Computed values

Sr$_2$Mg$_2$Zn$_3$AgSi$_4$ in Cm, monoclinic by r2SCAN (remark: doubtful: it includes the strain energy of another functional's geometry) -> energy of mixing from SrMgAg2Si2 and SrMgZn2Si2 in the P-3m1 structure -0.831 meV/atom